[PBE] Si3Sn (space group P-4m2): volume = 24 Å³ per atom
[PBE] RuRhAl2 (space group P4/mmm), +1% uniaxial strain along [110]: volume = 14 Å³ per atom
[PBEsol] NiCuAl3 (space group P3m1), at 10 GPa: volume = 13 Å³ per atom
[PBE] orthorhombic Co1 Ir1 Pt1 Ru1 Si8 (space group Pmm2, orthorhombic), (001)-plane biaxial strain: -1.2%: volume = 15 Å³ per atom
[MACE-MPA-0 (machine-learned potential)] rhombohedral In3 O12 Sc2 Y3 (space group R3, rhombohedral): volume = 14 Å³ per atom
[SevenNet-l3i5 (machine-learned potential)] cubic Ce1 F6 Tl3 (space group Fm3̄m, cubic), 1.5 GPa: volume = 23 Å³ per atom
[MACE-MPA-0 (machine-learned potential)] cubic Cr1 Ga4 (space group Im3̄m, cubic): volume = 18 Å³ per atom
[PET-OMat-S (machine-learned potential)] AuSn8Sb (space group C222): volume = 28 Å³ per atom